Simulation summary

Within PBEsol ΔSCF on r2SCAN+rVV10 geometries, a C atom (bonded to 3 H and N; one of 8 alike) of intact adsorbed Hf(NMe2)4 on Si0.5Ge0.5(100), with OH on each dimer's Si and H on its Ge, on alternate sides of the row (coverage 0.82 per nm²) (remark: its lab check passed, but had no case like this; one random arrangement of the alloy; at best metastable, as a reacted form is lower) is found to have a binding energy E<sub>b</sub> of the carbon 1s level with respect to the vacuum level of the surface without adsorbates (calibrated to one measured line) of 290.36 eV.

the reactant complex of the gas-phase abstraction Cu(P(CH3)3)Cp + CH3 → Cu(P(CH2)(CH3)2)Cp + CH4 (doublet) was studied in ωB97X-D3(BJ), where its relative entropy at 298 K and 1 bar (vs. separated reactants) equals -109.9 J/(mol K), its Σq_Hirshfeld (atoms of reactant 1) equals -0.01 e and its net unpaired spin population on the atoms from the first reactant equals 0.04.

aqueous [Cr(C2H8N2)2(H2O)2]³⁺ (octahedral, quartet, ligand bound by 4 amine N; ligand, in any protonation state: ethylenediamine) was studied in B3LYP-D4/C-PCM with no outer waters, where its shortest bond length from Cr to the ligand's amine N equals 2.064 Å, its longest Cr–N(amine) bond length equals 2.085 Å and its Cr–OH₂ distance equals 2.044 Å.

V_Si near the interface of Hf<sub>0.5</sub>Zr<sub>0.5</sub>O<sub>2</sub> over SiO<sub>2</sub> on Si(001) (in Si, d = 7.2 Å from interface 1 (top Si(001) face/SiO<sub>2</sub>), site CN = 4 (Si)) was studied in DFT-HSE06 (remark: one site in one model; this method missed its lab check), where its isotropic 29Si hyperfine parameter at the most spin-polarized atom in charge state +1 equals -296.9 MHz.

Within DFT-r2SCAN, an Co atom inserted into amorphous Ta<sub>2</sub>O<sub>5</sub> (net charge 0, mean of per-cell minimum-energy sites) (remark: this method missed its lab check; a learned potential made the glass; charge or spin leaves the guest in some cells; an electronic state is unsure) is found to have a distance between Co and the closest atom of 1.93 Å.

gaseous W(C2H4)(CO)5 (name: pentacarbonyl(ethylene)tungsten) was studied in binary-encounter-Bethe (BEB) theory on G0W0 levels//ωB97X-D3(BJ) (remark: not checked against measurements), where its total cross section for ionization by electron impact at 8 eV equals 0.0540 Å², its total cross section for ionization by electron impact at 10 eV equals 1.15 Å², its total cross section for ionization by electron impact at 12 eV equals 2.33 Å², its total cross section for ionization by electron impact at 15 eV equals 4.18 Å², its total cross section for ionization by electron impact at 20 eV equals 9.29 Å² and its total cross section for ionization by electron impact at 30 eV equals 17.6 Å².

Within LAK on r2SCAN geometries, an O atom (bonded to 1 In and 3 Zn; 3.15 Å from the defect) at an O vacancy (charge +2; the missing O was bonded to 1 In and 3 Zn; nearest metals Zn at 2.2 Å, Zn at 2.4 Å, Zn at 2.4 Å, In at 2.6 Å and Zn at 3.1 Å) in amorphous In-Zn oxide (In:Zn = 1:3) (remark: such values missed their lab check; a learned potential made the glass) is found to have a ¹⁷O QCC (C_Q) of 2.57 MHz.

Within r2SCAN with HSE06 band edges, potassium replacing gallium in luzonite Ga<sub>3</sub>AlAs<sub>4</sub> (alloy with ordered site occupancies) is found to have a highest stable defect charge state of 1 e and a lowest stable charge state q of -2 e.

Within LAK on r2SCAN geometries, a Zn atom (bonded to 4 O; 3.48 Å from the defect) at an O vacancy holding two H (charge 0; as two H on metals; the missing O was bonded to 1 Ga and 3 Zn; nearest metals Ga at 1.6 Å, Zn at 2.1 Å, Zn at 2.2 Å, Zn at 3.0 Å and Zn at 3.5 Å) in amorphous GaZnO_x (Ga/Zn = 1/5) (remark: such values missed their lab check; a learned potential made the glass; includes a lasting rearrangement of the glass) is found to have a ⁶⁷Zn C_Q of -15.0 MHz.

gaseous LaH(OEt) (name: ethoxohydridolanthanum) was studied in ωB97M-V//ωB97X-D3(BJ) (remark: not checked against measurements), where its AIE equals 5.00 eV.

Strontium replacing gallium in beta-gallium(III) oxide (charge +2, spin 3/2, on the Ga site with 6 O at a mean 2.00 Å, about Cs symmetry, nucleus: O with 3 Ga at 1.87 to 2.09 Å, 2.33 Å from the atom with the most spin, mean of 2 alike) was studied in PBEsol on HSE06 geometries (remark: a lower, rearranged state exists; a state with opposed spins is lower; the ground state is unsure), where its ¹⁷O hyperfine coupling (A<sub>xx</sub> + A<sub>yy</sub> + A<sub>zz</sub>)/3 equals -17.1 MHz, its ¹⁷O anisotropic hfi parameter (A∥ − a)/2 equals -18.9 MHz, its ¹⁷O quadrupolar coupling constant C<sub>Q</sub> equals -3.24 MHz and its Voronoi atomic spin population ρ equals 0.366 electrons.

Within r2SCAN-D4/SMD//B3LYP-D4, the aqueous cleavage of the Si-Si bond of Si(OH)3-SiH3 (a cluster model of silicon) by HF2⁻ (6 further explicit waters, etchant at 1 mol/L, associative path) (remark: this method missed its lab check) is found to have a ΔG<sub>IM</sub> relative to the sum of the isolated reactants (adduct intermediate, T = 25 °C) of 30.0 kJ/mol.

Within ωB97M-V/SMD//B3LYP-D4, HF-induced Ge-Ge bond breaking in GeH<sub>2</sub>(GeH<sub>3</sub>)-GeH<sub>3</sub> (a germanium cluster model) in water (6 additional explicit water molecules, 1 M etchant, direct pathway without adduct formation) (remark: this method missed its lab check) is found to have an E<sub>el</sub>(reactant complex) − E<sub>el</sub>(separated reactants) of -35.0 kJ/mol, an electronic energy of the transition state relative to the separated reactants (Ge-F forms, Ge-Ge breaks and H transfer) of 110.4 kJ/mol and a ΔE<sub>elec</sub> of the product complex vs. separated reactants of -15.8 kJ/mol.

Within DFT (LDA), perovskite-phase GdScO<sub>3</sub> ((111)-oriented film under -2% biaxial strain, space group P21/c, pseudocubic setting with a ≤ b ≤ c) (remark: the same calculation in r2SCAN+rVV10 missed its lab check; r2SCAN+rVV10 missed a lab check of how strain shifts anatase's soft mode) is found to have an a-axis soft-mode frequency of 136 1/cm, a frequency of the b-polarised soft phonon of 177 1/cm, a soft TO mode frequency for E ∥ c of 177 1/cm, a soft-mode fraction of the ionic dielectric constant along a of 0.60, a fractional soft-mode contribution to ε<sub>ion</sub> along b of 0.25 and a soft-mode dielectric strength normalised to the sum over all polar phonons (E ∥ c) of 0.25.

the aqueous equilibrium [WO3(OH)]⁻ + C2H6O2 ⇌ [WO2(C2H4O2)(OH)(H2O)]⁻ (ligand, in any protonation state: ethylene glycol) was studied in DLPNO-CCSD(T)/CBS//B3LYP-D4 plus ωB97M-V/SMD solvation with no outer waters (remark: not checked against measurements, and ωB97M-V/SMD's mean absolute error on binding constants is 9.3 log units), where its decimal logarithm of the equilibrium constant K at 25 °C equals -2.2.

Within r2SCAN ΔSCF on r2SCAN+rVV10 geometries, a C atom (in C2H6Al; bonded to 3 H and Al; one of 2 alike) of the adsorbed product of the step AlMe3 → AlMe2* + Me* on pristine p(2×2)-reconstructed Ge(100) with buckled dimers (θ = 0.78 nm⁻²) (remark: not checked against measurements; the product may have lower forms) is found to have a C 1s CLS (reference: C bonded to 3 H and Al in TMAl gas) of -1.70 eV, a ΔBE_initial(C 1s) vs. C bonded to 3 H and Al in AlMe3(g) of 0.30 eV and a ΔE<sub>FS</sub> for C 1s relative to C bonded to 3 H and Al in gaseous AlMe3 of -2.00 eV.

Within TASK, the F-decorated V_O near the interface between the (100) face of orthorhombic HfO<sub>2</sub> and amorphous SiO<sub>2</sub> (at a depth of 0.7 Å in orthorhombic HfO<sub>2</sub>, measured from interface 1) (remark: one site in one model; a metastable level in HSE06; the same calculation in HSE06 missed its lab check) is found to have a trap level E<sub>t</sub>(+1/0) referenced to E<sub>V</sub> of orthorhombic HfO<sub>2</sub> of 5.49 eV and a trap level E<sub>t</sub>(0/-1) referenced to E<sub>V</sub> of orthorhombic HfO<sub>2</sub> of 5.39 eV.

Within TASK, N on O's site near the interface of amorphous Al2O3 on amorphous InGaZnO4 (0.6 Å into the amorphous InGaZnO4 from interface 2, at a site bonded to 1 Al + 1 Ga + 1 In) (remark: one site in one model; includes a wider rearrangement of the stack; not converged with the cell's size; an unsure charge correction; the same calculation in HSE06 missed its lab check) is found to have an effective electron correlation energy, U_eff, of the defect in charge state +2 of -1.81 eV and an effective electron correlation energy, U_eff, of the defect in charge state +1 of 1.65 eV.

O_i in a-Ga-Zn-O (Ga:Zn = 1:2) (at a site where it rests at charge 0 as a peroxide ion, with O bonded to Zn at 1.97 Å, Ga at 2.21 Å, Zn at 2.24 Å, and O bonded to Zn at 1.93 Å, Zn at 2.00 Å) was studied in DFT-r2SCAN (remark: a learned potential made the glass; not checked against measurements, and a related check on crystals missed; one site in one model; includes a lasting rearrangement of the glass), where its (0/2-) thermodynamic transition level above the valence band edge equals 0.27 eV.

Within harmonic transition-state theory on RPBE//rev-vdW-DF2, the reaction O3* → O2* + O* on Rh(211) precovered with 7.5 O per nm² (1.07 nm² cell) (remark: a stray imaginary mode, so a lower structure may lie near; an adsorbed state may be short-lived; it may split as it lands; the layer rearranges into a higher form than its reference, and a lower one may exist; no saddle, as the path falls straight to the products) is found to have a log10 of the forward rate constant in s⁻¹ at 200 °C of 11.7, a log10 of the forward rate constant in s⁻¹ at 300 °C of 11.8 and a log10 of the forward rate constant in s⁻¹ at 400 °C of 11.9.

Within HSE06 on r2SCAN+rVV10 geometries, polar orthorhombic (Pca21) Hf0.5Zr0.5O2 with Ba on 6.25% of the cation sites and compensating vacancies on 3.12% of the O sites ((111) film at +2% biaxial strain, one quasi-random Hf15Zr15Ba2O62 cell, lowest unconstrained path found for polarization reversal in 32 formula units) (remark: the polar phase is strongly distorted) is found to have a calculated energy band gap (at the transition state) of 5.3 eV.

Within DFT-HSE06, sulfur replacing nitrogen neighboring fluorine replacing nitrogen in wurtzite gallium(III) nitride (net spin moment: 1 μB for charge +2, 0 μB for charge +1) (remark: one charge is never the lowest (negative U); the pair isn't bound at some charges; such values missed their lab check) is found to have a Franck–Condon relaxation energy in charge state +2 after a vertical transition from charge state +1 of 1.02 eV, a S<sub>HR</sub> in charge state +2, from the geometry of charge state +1 of 42, an effective phonon energy ħΩ in charge state +2, along the +2/+1 configuration coordinate of 22 meV, a Franck–Condon relaxation energy in charge state +1 after a vertical transition from charge state +2 of 1.09 eV, a S<sub>HR</sub> in charge state +1, from the geometry of charge state +2 of 33 and an effective phonon energy ħΩ in charge state +1, along the +2/+1 configuration coordinate of 30 meV.

Within DFT-r2SCAN, a Zn atom (bonded to 4 O; 2.76 Å from the defect) at interstitial H (charge +1; as a hydroxyl; nearest metals Zn at 2.3 Å, Zn at 2.4 Å, Zn at 2.8 Å, Zn at 2.8 Å and Zn at 2.8 Å) in amorphous InZnO_x (In/Zn = 1/5) (remark: such values missed their lab check; a learned potential made the glass) is found to have a ⁶⁷Zn C_Q of 24.0 MHz and an electric-field-gradient (EFG) asymmetry η of 0.42.

Within DFT-PBEsol, the RuO<sub>2</sub>(110)-supported Mg_3 cluster (bare support) (most stable structure located, not reacted with the substrate) (remark: the same calculation in r2SCAN+rVV10 missed its lab check; rests on an intact structure that is metastable against reacting with the surface; the slab's magnetism may be an artefact) is found to have a binding energy per atom relative to isolated adatoms (positive = bound) of 0.04 eV, a binding energy of one atom to the rest of the adsorbed cluster, relative to an isolated adatom (positive if bound) of -0.13 eV, a ΔE per atom relative to bulk metal of -1.34 eV and an average energy per atom needed to remove all atoms of the cluster from the surface to vacuum as free atoms of 3.05 eV.

Within r2SCAN+rVV10, a Si3≡C• dangling bond near the SiO<sub>2</sub>/4H-SiC polar-face interfaces, model 2 (0.8 Å into the 4H-SiC from interface 2, the C face, (000-1), of 4H-SiC against SiO2, total charge 0, reaction: C• + H2 → C-H + H) (remark: one path at one site in one model; the start is hardly a minimum; the same calculation in HSE06 missed its lab check) is found to have an energy barrier from the initial state to the transition state of 0.01 eV and a ΔE = E<sub>final</sub> − E<sub>initial</sub> of -0.11 eV.

An O atom (bonded to 3 Hf at 2.02 to 2.25 Å; 2.3 Å from the defect's centre; 3.3 Å into the amorphous HfO2 from the SiO2/HfO2 interface nearest the channel's upper face) at an O vacancy (charge +2; 2.7 Å into the amorphous HfO2 from the SiO2/HfO2 interface nearest the channel's upper face) in a stack of HfO<sub>2</sub>/SiO<sub>2</sub>/(001) Si heterostructure was studied in HSE06 ΔSCF (remark: atoms' shifts narrowly missed their lab check; one small model of the interface; a final state kept from drawing electrons into an empty level), where its O 1s binding energy shift with respect to the same atom without the defect equals 0.83 eV.

Within optB88-vdW//rev-vdW-DF2, the reaction Ir(Me-amd)(CO)2* → Ir(CH3NC(CH3)NCH2)(CO)2* + H* on Ir(111) precovered with 7.4 O per nm² (1.61 nm² cell, Me-amd: N,N'-dimethylacetamidinate) (remark: the same calculation in rev-vdW-DF2 missed its lab check on clean surfaces' barriers) is found to have an activation barrier relative to the adsorbed reactant of 0.65 eV, a transition-state energy relative to the gas-phase reactant of -1.60 eV and a ΔE<sub>TS</sub> relative to the clean surface (gas-phase reference for both) of 1.24 eV.

An O atom (bonded to 4 Ga; 2.95 Å from the defect) at interstitial H (charge -1; as H on metal; nearest metals Ga at 1.6 Å, Ga at 1.7 Å, Ga at 2.7 Å, Ga at 3.1 Å and Ga at 3.1 Å) in amorphous InGaO_x (In/Ga = 1/5) was studied in DFT-r2SCAN (remark: such values missed their lab check; a learned potential made the glass; usually not the lowest form at this charge), where its ¹⁷O QCC (C_Q) equals -2.44 MHz and its electric-field-gradient (EFG) asymmetry η equals 0.71.

Within RPBE, titanium substituted for nickel at the (110) twin boundary in MnP-structured NiSi (Γ = 1/0.68 atoms/nm²) (remark: not checked against measurements; the fracture surfaces are metastable) is found to have an effect of solute on work of separation, per solute atom, Rice-Wang (positive = cohesion-enhancing, negative = embrittling), without solute rearrangement to other surface sites of 0.12 eV.

F at a vacancy trap site in cubic V (vanadium) (space group No. 229) (F neighboring 5 V, incl. vacancy formation, μ_F from HF with H<sub>2</sub> as product) was studied in r2SCAN+rVV10 on rescaled r2SCAN geometries (remark: not checked against measurements; run without spin, though r2SCAN would give the crystal moments), where its solution energy without ZPE correction equals 1.61 eV and its heat of solution with the ZPE correction calculated in r2SCAN equals 1.56 eV.

heavily selenium-doped AlSb (F-43m, 1.1×10²¹ dopant atoms/cm³ on 6.25% of the antimony sites) (periodically repeated neutral impurity, at the pure host's r2SCAN+rVV10 lattice constants, SOC not included) was studied in TASK on r2SCAN geometries (remark: the same calculation in HSE06 missed its lab check), where its calculated ΔE<sub>g</sub> on doping (host-like band edges) equals -0.079 eV.

the gas-phase addition MoO2Cl2 + H2S → MoO(OH)(SH)Cl2 was studied in transition-state theory with Eckart tunneling on r2SCAN-D4//ωB97X-D3(BJ) (remark: not checked against measurements; may be far slower at low pressure), where its log10 of the bimolecular rate constant in cm³/(molecule·s) at 100 °C (high-pressure limit) equals -22.8, its log10 of the bimolecular rate constant in cm³/(molecule·s) at 200 °C (high-pressure limit) equals -21.0, its log10 of the bimolecular rate constant in cm³/(molecule·s) at 300 °C (high-pressure limit) equals -19.7 and its log10 of the bimolecular rate constant in cm³/(molecule·s) at 400 °C (high-pressure limit) equals -18.8.